Simulation summary

We ran r2SCAN+rVV10//rev-vdW-DF2 on HI adsorbed on Si-terminated Mo₃Si(110) precovered with 5.9 I per nm² (1.35 nm² cell) (remark: the same calculation in rev-vdW-DF2 missed its lab check on clean surfaces) and found that its surface binding energy of the adsorbate, Eb (negative if bound) is -0.23 eV. We ran ωB97M-V//r2SCAN+rVV10 on H₂ on an initially clean (10-10) surface of GaN (coverage 1.01 per nm², intact) (remark: not checked against measurements; at best metastable, as a reacted form is lower in r2SCAN+rVV10) and found that its adsorption energy, negative when adsorption is favourable is -0.19 eV. We ran RPBE//rev-vdW-DF2 on I(ads) on Ru(0001) predosed with Cl to 5.9 atoms per nm² (1.02 nm² cell) (remark: the same calculation in rev-vdW-DF2 missed its lab check on clean surfaces) and found that its surface binding energy of the adsorbate, Eb (negative if bound) is -2.27 eV and its shift in adsorption energy vs. the clean surface (positive if weaker) is 0.70 eV. When N₂O adsorbed on Mo(110) with an O precoverage of 10.7 nm⁻² (1.12 nm² cell) is calculated with RPBE//rev-vdW-DF2 (remark: the same calculation in rev-vdW-DF2 missed its lab check on clean surfaces; the layer rearranges into a higher form than its reference, and a lower one may exist; an adsorbed state may be short-lived; it may split as it lands; the layer has a lower arrangement that the search missed), the surface binding energy of the adsorbate, Eb (negative if bound) is -0.51 eV. We ran rev-vdW-DF2 on Al(N(CH3)2)3 adsorbed on Al-terminated RuAl(100) precovered with 2.5 (Cp) per nm² (1.61 nm² cell) (remark: this method missed its lab check on clean surfaces) and found that its surface binding energy of the adsorbate, Eb (negative if bound) is -0.91 eV and its shift in adsorption energy vs. the clean surface (positive if weaker) is 2.05 eV. When adsorbed ZrCl₄ on Si(111):OH with every surface Si site bearing one OH (coverage 0.87 per nm², intact) is calculated with r2SCAN+rVV10 (remark: not checked against measurements; an idealized termination; at best metastable, as a reacted form is lower in r2SCAN+rVV10), the adsorption energy, negative when adsorption is favourable is -1.14 eV. We ran RPBE-D3//r2SCAN+rVV10 on atomic N adsorbed on AlN(0001), with three F for every four top Al atoms (coverage 1.00 per nm²) (remark: not checked against measurements; the slab has an unscreened polarization field; a bond of the surface opens) and found that its adsorption energy, negative when adsorption is favourable is -2.36 eV and its adsorption energy relative to ½ N₂ is 2.69 eV. When SiH₃CH₃ adsorbed on Co/Si-terminated CoSi(100) precovered with 1.9 ethylcyclopentadienyl groups per square nanometre (1.56 nm² cell) is calculated with RPBE//rev-vdW-DF2 (remark: the same calculation in rev-vdW-DF2 missed its lab check on clean surfaces; it may split as it lands), the surface binding energy of the adsorbate, Eb (negative if bound) is -0.25 eV. When SiH₃CH₃ at the Si-terminated (111) surface of CoSi₂ precovered by 1.3 iPr-amd per nm² (1.49 nm² cell, iPr-amd: N,N'-diisopropylacetamidinate) is calculated with rev-vdW-DF2 (remark: this method missed its lab check on clean surfaces), the surface binding energy of the adsorbate, Eb (negative if bound) is -0.27 eV. We ran HSE06-D3//r2SCAN+rVV10 on MeOH adsorbed on α-cristobalite SiO2(101) with 4.9 Cl per nm² (coverage 0.61 per nm², intact) (remark: not checked against measurements) and found that its adsorption energy, negative when adsorption is favourable is -0.33 eV. We ran rev-vdW-DF2 on CH₃OH(ads) on Rh(111) with an initial acetylacetonate coverage of 1.3 per nm² (1.57 nm² cell, acac: acetylacetonate) (remark: this method missed its lab check on clean surfaces) and found that its surface binding energy of the adsorbate, Eb (negative if bound) is -0.83 eV. We ran HSE06-D3//r2SCAN+rVV10 on O₂ on an initially clean (110) surface of GaP (coverage 0.80 per nm², intact) (remark: the same calculation in r2SCAN+rVV10 missed its lab check; at best metastable, as a reacted form is lower in r2SCAN+rVV10) and found that its adsorption energy, negative when adsorption is favourable is -0.60 eV. When H2O adsorbed on Si-terminated NbSi2(10-12) precovered with 13.7 O per nm² (1.53 nm² cell) is calculated with RPBE//rev-vdW-DF2 (remark: the same calculation in rev-vdW-DF2 missed its lab check on clean surfaces; the surface itself rearranges; the layer rearranges into a lower form than its reference; the layer has a lower arrangement that the search missed; may include a further rebuilding of the surface), the surface binding energy of the adsorbate, Eb (negative if bound) is -0.53 eV and the shift in adsorption energy vs. the clean surface (positive if weaker) is -0.43 eV. We ran RPBE-D3//r2SCAN+rVV10 on Me3SiNMe2 on the clean GaSb(110) surface (coverage 0.63 per nm², intact) (remark: the same calculation in r2SCAN+rVV10 missed its lab check) and found that its adsorption energy, negative when adsorption is favourable is -0.66 eV. When ZnEt2 adsorbed on fluorinated hexagonal La2O3(0001), with 15.0 F per nm² (coverage 0.83 per nm², intact) is calculated with rev-vdW-DF2//r2SCAN+rVV10 (remark: not checked against measurements; one of several forms of this termination; the surface is metastable, as it has a lower form), the adsorption energy, negative when adsorption is favourable is -0.50 eV. We ran RPBE//rev-vdW-DF2 on surface-bound Mo(C₆H₆)₂ on (10-11)-oriented hexagonal MoSi₂ with silicon termination (remark: the same calculation in rev-vdW-DF2 missed its lab check) and found that its surface binding energy of the adsorbate, Eb (negative if bound) is -0.21 eV.